Calculated properties

According to transition-state theory on optB88-vdW//r²SCAN+rVV10, tetrakis(dimethylamido)titanium adsorbed on a full inhibitor layer of acetic acid (bound by AcOH + OH* → C2H3O2* + H2O; 3.4 per nm²) on amorphous SiO2 with 4.1 OH per nm² (1.45 nm² cell) (remark: not checked against measurements; one patch of a glass that a learned potential made; the slab has a lower form; with estimated vibrations) has a molecular desorption activation energy from the local Arrhenius slope at 250 °C of 0.87 eV, a common logarithm of k_des in s⁻¹ for the molecularly adsorbed species leaving intact at 150 °C of 8.5, a common logarithm of k_des in s⁻¹ for the molecularly adsorbed species leaving intact at 250 °C of 10.5 and a common logarithm of k_des in s⁻¹ for the molecularly adsorbed species leaving intact at 350 °C of 11.8.
At the transition-state theory on optB88-vdW//r²SCAN+rVV10 level, tetrakis(dimethylamido)hafnium adsorbed on a full inhibitor layer of 1,3-diisopropylimidazol-2-ylidene (bound by IiPr → C9H15N2* + ½ H2; 1.3 per nm²) on bare tungsten(110) (1.48 nm² cell) (remark: not checked against measurements; the reference layer relaxed to a lower form; with estimated vibrations) shows a molecular desorption activation energy from the local Arrhenius slope at 250 °C of 1.13 eV, a common logarithm of k_des in s⁻¹ for the molecularly adsorbed species leaving intact at 150 °C of 5.6, a common logarithm of k_des in s⁻¹ for the molecularly adsorbed species leaving intact at 250 °C of 8.2 and a common logarithm of k_des in s⁻¹ for the molecularly adsorbed species leaving intact at 350 °C of 9.9.
According to transition-state theory on rev-vdW-DF2//r²SCAN+rVV10, MoO2Cl2 adsorbed on a full inhibitor layer of tris(dimethylamino)(methyl)silane (bound by SiMe(NMe2)3 + H* → SiC5H15N2* + C2H7N; 1.8 per nm²) on OH-terminated amorphous Al2O3 (7.2 OH nm⁻²) (1.11 nm² cell) (remark: not checked against measurements; one patch of a glass that a learned potential made; the slab has a lower form; with estimated vibrations) has a molecular desorption activation energy from the local Arrhenius slope at 400 °C of 0.99 eV, a common logarithm of k_des in s⁻¹ for the molecularly adsorbed species leaving intact at 250 °C of 8.5, a common logarithm of k_des in s⁻¹ for the molecularly adsorbed species leaving intact at 400 °C of 10.6 and a common logarithm of k_des in s⁻¹ for the molecularly adsorbed species leaving intact at 550 °C of 11.9.
According to transition-state theory on rev-vdW-DF2//r²SCAN+rVV10, Hf(NO3)4 adsorbed on amorphous Si3N4 with 4.3×10¹⁴ cm⁻² NH2 and 4.3×10¹⁴ cm⁻² NH (1.16 nm² cell) (remark: not checked against measurements; one patch of a glass that a learned potential made; the slab has a lower form) has a molecular desorption activation energy from the local Arrhenius slope at 250 °C of 1.46 eV, a common logarithm of k_des in s⁻¹ for the molecularly adsorbed species leaving intact at 150 °C of 2.2, a common logarithm of k_des in s⁻¹ for the molecularly adsorbed species leaving intact at 250 °C of 5.5, a common logarithm of k_des in s⁻¹ for the molecularly adsorbed species leaving intact at 350 °C of 7.8 and a common logarithm of k_des in s⁻¹ for the molecularly adsorbed species leaving intact at 450 °C of 9.4.